## α-cristobalite SiO2(101) slab bearing 4.9 single silanols (≡Si-OH) per square nanometer of surface, band of the rock of CH3 bonded to C (the highest in wavenumber of 3 such; one mode per cell) at the reacting site after the step O-HfCl3* + iPrOH → O-HfCl2(OiPr)* + HCl (earlier: HfCl4 binds at O-H and loses Cl as HCl), 1.6 nm² surface cell
r²SCAN+rVV10 results
remark: not checked against measurements; the product may have lower forms
infrared intensity (per cell, field normal to the surface): 0.1 km/mol

## short-circuited Mo(110)/Pca2_1-Hf0.5Zr0.5O2(001)/Mo(110) heterostructure, 8-cation-plane ordered alloy film, ε_biaxial = +2%, Mo (bcc) strained to match, abrupt contacts, single-domain state, P vs. cubic fluorite
TASK on r²SCAN+rVV10 geometries results
remark: the same calculation in r2SCAN+rVV10 missed its lab check; includes any change in the interface's bonding
change in the electron barrier on polarization switching (pointing away from the electrode minus toward it): -0.13 eV

## Pd3Si-terminated Fe2P-type Pd2Si(0001) / 7 atomic planes of Ta-terminated rock-salt TaN(111) / Pd3Si-terminated Fe2P-type Pd2Si(0001) junction, lowest layer named first, shared in-plane supercell holding 1:4:1 surface cells, peak strain 2.7%, angle between close-packed rows across the lower interface 9°, across the upper 9°, metal on both sides oriented alike
PBEsol + Landauer transport results
remark: the same calculation in r2SCAN missed its lab check on sharp joins of pure metals; an idealized interface; a layer is distorted or partly rebuilt; may not be converged; a lower structure may exist
specific resistance: 4.88 fΩ m²
mean electron reflection probability: 70.1 %
Landauer conductance per area: 0.1436 ×10¹⁵ S/m²

## purple plague (AuAl2) in Fm-3m, interstitial He (He_i) diffusion, kick-out of Al by He, highest saddle point for 3D diffusion, He coordinated by 1 Al and 1 Au, host Al atoms displaced from their lattice sites
r2SCAN meta-GGA results
shortest He-Al distance: 1.84 Å
shortest He-Au distance: 2.30 Å
distance of He from the nearest ideal Al site (a vacated one): 0.89 Å
length of He's hop: 2.48 Å

## bare monoclinic WO3(001), reaction HfCl4 → HfCl3* + Cl* (dissociative adsorption), 1.08 nm² cell
RPBE//r²SCAN+rVV10 results
remark: r2SCAN+rVV10 missed its lab check on barriers; the saddle may be that of another motion
activation barrier (largest rise from a minimum to a saddle): 1.00 eV
transition-state energy (relative to the separated reactants): 1.23 eV
reverse barrier (largest rise from a minimum to a saddle): 0.03 eV
overall barrier (largest rise from any state to a later one): 1.23 eV

## zinc-blende ZnTe, substitutional Al impurity at the Zn site, in the q = +1 charge state
HSE06 (partly with r²SCAN force constants) + T-matrix results
remark: not checked against measurements; the defect's scattering is probably a little low; a charged defect's resonance can depend on the cell's size
lowest resonant phonon-scattering frequency (sharp or broad, from the scattering phase shifts): 2.4 THz

## transition state in the aqueous cleavage of the Si-H bond of SiH(GeH3)2-H (a cluster model of SiGe) by HF with H3O⁺, 3 further explicit waters, etchant at 1 mol/L, its parts already together, direct path with no adduct; at this point: Si-F forms, Si-H breaks and 3 H transfers
B3LYP-D4/C-PCM results
Si-H distance (bond to the leaving group): 1.701 Å
magnitude of the imaginary frequency: 906 cm-1
Si-F distance (forming bond): 1.818 Å
angle between the forming bond and the bond to the leaving group: 179 degrees

## gallium aluminum nitride GaAl7N8 in Cm, substitutional Ir impurity at the Ga site, ordered alloy
G₀W₀@r²SCAN + r²SCAN relaxation energies results
remark: spin-orbit coupling matters here, and is left out; less sure for a partly filled d or f shell; the host's gap may be too narrow; not converged with the cell's size; not checked against measurements
transition level above valence band (+2/+1): 1.77 eV

## MeOH adsorbed on bare amorphous HfO2, coverage 0.84 per nm², reacted: split into CH3O (on Hf) and H (on O), 1 O-H bond opened
ωB97M-V//r²SCAN+rVV10 results
remark: not checked against measurements; one small patch, and a learned potential made the glass; other products may be lower
reactive adsorption energy from the gas (negative if exothermic): -2.36 eV

## wurtzite AlN with Ca on 25% of the cation sites and Sn on 25% of the cation sites, stress-free, one quasi-random Al24Ca12Sn12N48 cell
r²SCAN+rVV10 results
mean Born effective charge of N (perpendicular to c): -2.64 e
mean Born effective charge of N (along c): -2.75 e

## non-crystalline Zn2SiO4, reaction Si-O + CH3OH → Si-OCH3 + H-O of one molecule with one Si-O bond, at one 1.66 Å bond picked for a low transition state and for a low product, with the attacked Si bonded to 4 O, and the leaving O to 1 Si and 2 Zn at angles of 125° and 130° to the bond, at the transition state
r²SCAN+rVV10 results
remark: a learned potential made the glass; other bonds change too; the highest of 2 saddles
Bader charge of the attacked Si: 3.19 e
Bader charge of the leaving O: -1.42 e
Bader charge of the molecule's O: -1.23 e
Bader charge of the transferred H: 0.62 e

## N2H4* → NH2NH* + H* step on ruthenium(10-15) carrying 1.2 preadsorbed 1,3-cyclohexadiene (chd) molecules per nm², 1.69 nm² cell, chd: 1,3-cyclohexadiene
r²SCAN+rVV10//rev-vdW-DF2 results
remark: the same calculation in rev-vdW-DF2 missed its lab check on clean surfaces' barriers; any barrier to entering the layer is left out
energy of the transition state relative to the gas-phase reactant: -1.07 eV

## B impurity in a Σ13 [001](510) symmetric tilt boundary of BCC W, at interstitial sites, 3.91 atoms nm⁻² of solute
r²SCAN + Landauer transport results
remark: this method missed its lab check on pure metals' clean boundaries; may not be converged
specific resistance added to the clean boundary's: 0.23 fΩ m²
specific resistance: 1.02 fΩ m²
mean electron reflection probability: 47.2 %
Landauer conductance per area: 0.4638 ×10¹⁵ S/m²

## CaF2 in Fm-3m, La on Ca's site, net spin 1 μB at charge 0 and 0 μB at charge -1, in a metastable form at charge -1
DD-r²SCAN results
transition level above valence band (0/-1): 12.04 eV
transition level below conduction band (0/-1): 0.72 eV

## α-gallium nitride, complex formed by a substitutional Li impurity at the Ga site and a substitutional Mn impurity at the Ga site, energetically preferred configuration in each charge state
DD-r²SCAN results
remark: not checked against measurements
lowest principal value of the elastic dipole (positive if it expands the crystal) (charge -1, Fermi level at the valence band top): -1.1 eV
middle principal value of the elastic dipole (positive if it expands the crystal) (charge -1, Fermi level at the valence band top): -0.1 eV
highest principal value of the elastic dipole (positive if it expands the crystal) (charge -1, Fermi level at the valence band top): 4.2 eV

## diamond cubic silicon in Fd-3m, Pt in an interstitial position, total magnetization (μB): 1 for q = +1, 0 for q = 0
DD-r²SCAN + one-dimensional multiphonon theory with HSE06 coupling results
remark: from an extrapolated curve; near or past the s-wave limit, so it only shows fast capture; such values missed their lab check badly, and real capture can be far faster
direct multiphonon capture cross-section at 300 K (hole capture at charge 0): 3e-14 cm²

## rhombohedral lanthanum aluminate, substitutional Rh impurity at the La site
DD-RSH-CAM results
zero phonon line (electron capture at charge 0): 3.26 eV
relaxation energy (electron capture at charge 0): 1.51 eV
mean phonon energy (electron capture at charge 0): 84 meV
lower bound on the Huang Rhys factor (electron capture at charge 0): 18.0
classical barrier to nonradiative capture (electron capture at charge 0): 0.51 eV
emission peak if radiative (electron capture at charge 0): 1.76 eV

## HZO (HfZrO4) in Pc, substitutional Au impurity at the Hf site, total magnetization (μB): 0 for q = +1, 1 for q = 0
r2SCAN meta-GGA results
remark: the host also self-traps holes; such energies were too low in their lab check
vertical photoionization energy (hole release from charge +1): 2.10 eV

## niobium nitride Nb4N3 in I4/mmm, vanadium diffusion by exchange with a vacancy, occupying the Nb lattice site, associated with a missing Nb atom
optB86b-vdW on r²SCAN geometries results
remark: the same calculation in r2SCAN missed its lab check
activation energy of diffusion at a fixed vacancy concentration: 3.12 eV

## activated complex of the gas-phase reaction in which Si2H6 silylates Sn(CH3)4 to yield Sn(SiH3)(CH3)3 and SiH3CH3, on the singlet potential energy surface
ωB97X-D3(BJ) results
magnitude of the imaginary frequency: 271 cm-1
Sn-Si distance (additional bond between the two reactants): 2.90 Å
Sn-Si Mayer bond order (additional bond between the two reactants): 0.25
total Hirshfeld charge on the first reactant's atoms: 0.29 e

## C₃≡Si• defect near the nitrided SiO2/4H-SiC interface on the (0001) and (000-1) faces, 0.7 Å into the 4H-SiC from interface 1, the Si face, (0001), of 4H-SiC against nitrided SiO2, total charge 0, reaction: Si-H + NH3 → Si-NH2 + H2
r2SCAN meta-GGA results
remark: one path at one site in one model; an end point may not be fully relaxed; only H's modes are counted; not checked against measurements
zero-point correction to the forward barrier (with hydrogen): -0.163 eV
zero-point correction to the forward barrier (with deuterium): -0.115 eV
zero-point correction to the reverse barrier (with hydrogen): -0.068 eV
zero-point correction to the reverse barrier (with deuterium): -0.048 eV
zero-point correction to the reaction energy (with hydrogen): -0.095 eV
zero-point correction to the reaction energy (with deuterium): -0.067 eV

## elementary step PCH3* + * → CH3* + P* on Cu(111)
harmonic transition-state theory on r²SCAN+rVV10//rev-vdW-DF2 results
remark: the same calculation in rev-vdW-DF2 missed its lab check on barriers
log10 of the forward rate constant in s⁻¹ (200 °C): -1.4
log10 of the forward rate constant in s⁻¹ (300 °C): 1.1
log10 of the forward rate constant in s⁻¹ (400 °C): 2.9
log10 of the backward rate constant in s⁻¹ (300 °C, per site at unit coverages): 5.8

## zincblende ZnS(110) surface with one H2S adsorbed per surface Zn atom and 1/3 of the molecules dissociated to SH + H, band of the Si-S stretch of SH bonded to Si and Zn (one mode per cell) at the reacting site after the step S-H* + SiMe3(NMe2) → S-SiMe3* + HNMe2, 1.2 nm² surface cell
DFT (PBEsol) results
remark: not checked against measurements; the product may have lower forms; rough, from few k-points
infrared intensity (per cell, summed over both in-plane directions): 0.4 km/mol

## hafnium silicate (HfSiO4) in I4_1/amd, antisite Si on the Hf sublattice, total magnetization (μB): 1 for q = -1, 0 for q = -2
r2SCAN meta-GGA results
remark: such values missed their lab check
emission width at 0 K (hole capture at charge -2): 0.64 eV